First-principles data

Crystal	Space group	Case	Functional	Result
CuFe0.75B0.25S2	#122	randomly substituted solid solution	r2SCAN meta-GGA	average B–S nearest-neighbor distance 1.96 Å; average Fe–S nearest-neighbor distance 2.25 Å
Ge0.381Ti0.619O2	P42/mnm	random alloy	r2SCAN meta-GGA	average Ge–O nearest-neighbor distance 1.90 Å; average Ti–O nearest-neighbor distance 1.95 Å
Ti0.125Al0.875N	#186	randomly substituted solid solution	r2SCAN meta-GGA	average Al–N nearest-neighbor distance 1.89 Å; average Ti–N nearest-neighbor distance 2.01 Å
SrFe0.5Mo0.5O3	#221	randomly substituted solid solution	r²SCAN+U	average Mo–O nearest-neighbor distance 1.96 Å; average Fe–O nearest-neighbor distance 2.02 Å
Ni2Hf0.5Ta0.5Al	#225	randomly substituted solid solution	r2SCAN meta-GGA	average Ni–Hf nearest-neighbor distance 2.64 Å; average Ni–Ta nearest-neighbor distance 2.55 Å
Sr0.25La0.75Al4	I4/mmm	random alloy	r2SCAN meta-GGA	average Sr–Al nearest-neighbor distance 3.47 Å; average La–Al nearest-neighbor distance 3.45 Å
PdSe0.75S0.25	P42/m	random alloy	r2SCAN meta-GGA	average Pd–Se nearest-neighbor distance 2.46 Å; average Pd–S nearest-neighbor distance 2.37 Å
Ca0.9Ba0.1MoO4	#88	randomly substituted solid solution	r2SCAN meta-GGA	average Ba–O nearest-neighbor distance 2.66 Å; average Ca–O nearest-neighbor distance 2.47 Å
Sr0.021Cd0.979S	#186	randomly substituted solid solution	r²SCAN+rVV10	average Cd–S nearest-neighbor distance 2.54 Å; average Sr–S nearest-neighbor distance 2.82 Å
LaBi0.767Te0.233	#225	randomly substituted solid solution	r²SCAN+rVV10	average La–Te nearest-neighbor distance 3.31 Å; average La–Bi nearest-neighbor distance 3.29 Å
Ga0.631Al0.369P	#216	randomly substituted solid solution	r2SCAN meta-GGA	average Al–P nearest-neighbor distance 2.37 Å; average Ga–P nearest-neighbor distance 2.36 Å
Pd0.254Ir0.746	#225	randomly substituted solid solution	r2SCAN meta-GGA	average first-neighbour Ir–Ir interatomic distance 2.71 Å; average Ir–Pd nearest-neighbor distance 2.74 Å; average first-neighbour Pd–Pd interatomic distance 2.74 Å